Computed values

Formula  Space group  System  lab value  Method  Remark  Result
CuAl6  R-3, rhombohedral  -  -  MS2  -  density of electronic states g(E) within roughly 0.4 eV on either side of the Fermi level 0.391 states/eV per atom
Ta5Mo(10-10)  P-3m1, trigonal  4.0 Å thick film  -  PBEsol  -  workfunction 4.19 eV
BaCa6(10-10)  R-3, rhombohedral  9.5 Å thick film  -  AM05  -  calculated bandgap 0.00 eV
Ca2Pt4Ga3Al  P-4m2  neutral Pt vacancy (site 3 of 3), 30-atom cell, from the pure elements  -  mBEEF  doubtful: it includes the strain energy of another functional's geometry  formation enthalpy 3.16 eV
Ta2V2GeSi  P4mm, tetragonal  -  -  r2SCAN  -  density of electronic states g(E) within roughly 0.4 eV on either side of the Fermi level 0.521 states/eV per atom
gallium(III) selenide  I41md, tetragonal  Sb(Se) (3-fold site), substitution level 1/24  undoped Ga2Se3 (phase not stated): band gap = 1.9 eV  HSE06  -  calculated max. energy gap near EF 1.638 eV; calculated HOMO-LUMO gap 0.000 eV
PdAu2Sn4  C2/m, monoclinic  -  -  vdW-DF3-opt1  -  density of electronic states g(E) within roughly 0.2 eV on either side of the Fermi level 0.347 states/eV per atom
CaRuB  P4/nmm, tetragonal  neutral Ru(i), 24-atom simulation cell, with respect to the elemental phases  -  PBEsol  -  formation enthalpy 1.24 eV